DFT results

Q: What does DFT-r2SCAN give for a self-trapped electron polaron in In6TeO12 in R-3, No. 148 (remark: no self-trapped carrier was found)?
A: The self-trapping energy EST is 0.00 eV.

Q: What does DFT-r2SCAN give for a neutral Vac_Nb center in CuAu-type NbIr (Nb-rich)?
A: The formation energy of the unrelaxed defect is 3.39 eV and the change in net magnetic moment is 0.0 Bohr magnetons.

Task: estimate the r²SCAN with HSE06 band edges result for a Vac_B center in tetragonal lithium metaborate (in the growth that favours it most).
Answer: formation energy with the Fermi level at midgap 0.53 eV

Q: What does DFT-HSE06 give for Nb on Hf's site in Hf3TiO8 in P-1 (site 2i at 0.22 0.79 0.77) (remark: further charges may be stable)?
A: The emission bandwidth at 300 K for hole capture by a center of charge 0 is 0.63 eV.

Q: What does DFT-r2SCAN give for the (10-10) face of CaGa2As2 (calcium gallium arsenide) in P6_3/mmc, No. 194 (top layer Ga (out of GaAs), then As (out of GaAs) and Ca)?
A: The γ_surf is 0.74 J m-2.

Task: estimate the DFT-r2SCAN result for a random substitutional alloy of Zn0.25Mg0.75WO4 in P2/c, No. 13.
Answer: average Mg–O nearest-neighbor distance 2.09 Å and average Zn–O nearest-neighbor distance 2.11 Å

Task: estimate the r²SCAN+rVV10 result for the (011) surface of PbS in Pnma (ending in Pb over S).
Answer: γ_surf 0.45 J m-2

Task: estimate the DFT-r2SCAN result for Al migration by the vacancy mechanism in AlN (wurtzite, charge -3) (remark: not checked against measurements).
Answer: barrier height for a single migration step of 3.07 Å (shortest jump length) 2.47 eV

Q: What does r²SCAN with HSE06 band edges give for a Sb_Ge center in BaSi2-type barium digermanide (site 4c at 0.42 0.25 0.59, in the growth that favours it most)?
A: The formation energy with the Fermi level at midgap is 0.50 eV.

Task: estimate the r²SCAN with HSE06 band edges result for a Ce_Li center in lithiowodginite (LiTa3O8) (in the growth that favours it most) (remark: further charges may be stable).
Answer: formation energy with the Fermi level at midgap -2.54 eV

Q: What does DD-RSH-CAM give for a Sc_i center in BaSc2Te4 (barium scandium telluride) in Pnma, No. 62 (remark: further charges may be stable)?
A: The charge-state transition level (3+/2+) referenced to the VBM is 0.45 eV, the charge-state transition level (3+/2+) under the CBM is 0.70 eV, the charge-state transition level (2+/1+) referenced to the VBM is 1.11 eV and the charge-state transition level (2+/1+) under the CBM is 0.05 eV.

Task: estimate the r²SCAN+rVV10 with HSE06 band edges result for Ge8Se7S in P-1.
Answer: p-type pinning energy E_pin(p) − E_VBM -0.29 eV and depth of the n-type pinning level below EC 0.53 eV

Q: What does DFT-r2SCAN give for the Mg_Hf–Sc_Hf pair in ordered Hf0.5Zr0.5O2 in Pc, No. 7 (an ordered alloy) (remark: the host may rearrange around Mg_Hf–Sc_Hf(+1); the host may rearrange around Mg_Hf–Sc_Hf(0))?
A: The charge-state transition level (1+/0) referenced to the VBM is 0.06 eV.

Task: estimate the DFT-HSE06 result for the (001) surface of Ag2CdSiTe4 in I-42m (ending in half a plane of Ag over 2 Te, from the bulk band edges).
Answer: electron affinity 3.92 eV

Task: estimate the DFT-HSE06 result for the Ga_Si–C_i pair in diamond cubic elemental silicon (remark: the host may rearrange around Ga_Si–C_i(+1); shallow levels aren't counted).
Answer: maximum stable defect charge q 1 e

Q: What does DFT-r2SCAN give for the intermetallic RuIn3 (001) surface in P4_2/mnm, No. 136 (top layer a half-occupied layer of In, then In)?
A: The workfunction is 4.05 eV.